DFT results

bimolecular gas-phase exchange SnH3(CH3) + BH3 → SnH4 + BH2CH3; ωB97X-D3(BJ); S(products) − S(reactants) at 298 K and 1 bar: 4.3 J/(mol K); zero-point energy difference (products minus reactants): -1.0 kJ mol⁻¹
gas-phase protolysis TiCpCl3 + N2H4 → Ti(NH2NH)Cl3 + CpH; ωB97X-D3(BJ); S(products) − S(reactants) at 298 K and 1 bar: 7.2 J/(mol K); zero-point energy difference (products minus reactants): -6.8 kJ mol⁻¹
bimolecular gas-phase exchange Ti(CH3)Cl3 + AlCl3 → TiCl4 + Al(CH3)Cl2; ωB97X-D3(BJ); S(products) − S(reactants) at 298 K and 1 bar: 1.4 J/(mol K); zero-point energy difference (products minus reactants): 1.7 kJ mol⁻¹
gas-phase ligand exchange Rh(acac)(cod) + Al(CH3)2Cl → Rh(cod)Cl + Al(acac)(CH3)2, acac: acetylacetonate, cod: 1,5-cyclooctadiene; ωB97X-D3(BJ); S(products) − S(reactants) at 298 K and 1 bar: 7.3 J/(mol K); zero-point energy difference (products minus reactants): 0.1 kJ mol⁻¹
the gas-phase oxidative addition Rh(Me-amd)(CO) + H2S → RhH(Me-amd)(SH)(CO), Me-amd: N,N'-dimethylacetamidinate; ωB97X-D3(BJ); S(products) − S(reactants) at 298 K and 1 bar: -155.2 J/(mol K); zero-point energy difference (products minus reactants): 7.8 kJ mol⁻¹
formation of RhH(SiH3)2(PF3)3 from RhH(PF3)3 and Si2H6 by gas-phase oxidative addition; ωB97X-D3(BJ); S(products) − S(reactants) at 298 K and 1 bar: -191.2 J/(mol K); zero-point energy difference (products minus reactants): 13.0 kJ mol⁻¹
the gas-phase ligand exchange AlH2Cl + BH3 → AlH3 + BH2Cl; ωB97X-D3(BJ); S(products) − S(reactants) at 298 K and 1 bar: 0.4 J/(mol K); zero-point energy difference (products minus reactants): -2.8 kJ mol⁻¹
gas-phase ligand exchange MoH2(EtCp)2 + Al(CH3)3 → MoH(EtCp)2(CH3) + AlH(CH3)2; ωB97X-D3(BJ); S(products) − S(reactants) at 298 K and 1 bar: -10.6 J/(mol K); zero-point energy difference (products minus reactants): 2.4 kJ mol⁻¹